Calculated properties

Within G0W0@ωB97X-D3(BJ)//ωB97X-D3(BJ), gaseous SeMe2 (name: dimethylselenium) (remark: not checked against measurements) is found to have a binding energy of the occupied level numbered 7 from the HOMO, degenerate sets counted once of 22.8 eV and a binding energy of the occupied level numbered 8 from the HOMO, degenerate sets counted once of 24.4 eV.